DFT results

MnFe4 (space group I4/mmm) by MEAM (force field) -> bulk modulus 163 GPa
NiTaO4 (space group I41md), (110) slab, 7.0 Å film by N12-SX -> electron affinity 6.49 eV
MgZnO2 (space group Pmmn), (100) slab, 7.5 Å film by LDA -> ionization energy 4.70 eV
Sr3Au2Sn2 (space group C2/m), neutral Sn vacancy (V(Sn)), 28-atom cell, from the pure elements by PBEsol -> formation energy 1.45 eV
Ca3Zn4 (space group Immm) by r2SCAN -> volume 24.3 Å³/atom
double perovskite LiLa2ReO6, (010) slab, 11.3 Å film by HSE06 -> electron affinity 2.96 eV
HfZr4MoN6 (space group Pm), neutral N vacancy (V(N)) (next to 1 Hf and 5 Zr), 24-atom cell by PBEsol -> density of states within about 0.4 eV of the Fermi level 0.396 states/eV per atom
Mg4ScSe5 (space group I4/mmm) by r2SCAN -> lattice constant a 3.857 Å, lattice constant c 27.64 Å